[DFT-PBEsol] Bi2La7SbN2 (space group I4/mmm), As atom occupying a Bi lattice site, 1 in every 4 substituted: electronic density of states near the Fermi level (within about 0.4 eV) = 0.748 states/eV per atom
[AM05] RuMo2NbN4 (space group P3m1): electronic density of states near the Fermi level (within about 0.4 eV) = 0.500 states/eV per atom
[DFT-PBEsol] Zn3Cu2PtHf3 (space group P31m), neutral Pt on the Zn site, 27-site supercell: electronic density of states near the Fermi level (within about 0.4 eV) = 0.690 states/eV per atom
[OFR2] Ga6Au3Sr2 (space group P31m), neutral Sr vacancy, 33-site supercell: electronic density of states near the Fermi level (within about 0.4 eV) = 0.414 states/eV per atom
[WC] γ′-Co3Ti: electronic density of states near the Fermi level (within about 0.4 eV) = 1.295 states/eV per atom, near-E_F spin polarization = -41.01 %, largest single-site spin moment (m_max) = 0.892 Bohr magnetons
[DFT-PBEsol] TaTiMg (space group P4/nmm), Mo atom occupying a Ta lattice site, 1 in every 8 substituted: electronic density of states near the Fermi level (within about 0.4 eV) = 0.975 states/eV per atom
[DFT (r2SCAN)] Mo5W5V2 (space group C2/m): electronic density of states near the Fermi level (within about 0.4 eV) = 0.455 states/eV per atom
[DFT (r2SCAN)] Al3Pt (space group Cmcm), neutral Al vacancy (12-fold site), 32-site supercell: electronic density of states near the Fermi level (within about 0.4 eV) = 0.285 states/eV per atom
[DFT (r2SCAN)] ZrFeMnSi2 (space group I-4m2), Mo atom occupying a Zr lattice site, 1 in every 5 substituted: electronic density of states near the Fermi level (within about 0.4 eV) = 0.447 states/eV per atom, near-E_F spin polarization = 8.64 %, total spin magnetic moment of the cell = 25.52 Bohr magnetons, largest single-site spin moment (m_max) = 2.969 Bohr magnetons
[r2SCAN+rVV10] AgMg7Si4 (space group P-1), two dopants in close proximity: electronic density of states near the Fermi level (within about 0.4 eV) = 0.250 states/eV per atom
[r2SCAN+rVV10] SnMoS2Se2 (space group P1), P substituting for S (site 1 of 4), 1 in 12: electronic density of states near the Fermi level (within about 0.4 eV) = 0.285 states/eV per atom
[hybrid DFT (HSE06)] AuPd8 (space group I4/mmm), neutral Au on the Pd site (next to 2 Au and 10 Pd), 27-site supercell: electronic density of states near the Fermi level (within about 0.4 eV) = 1.135 states/eV per atom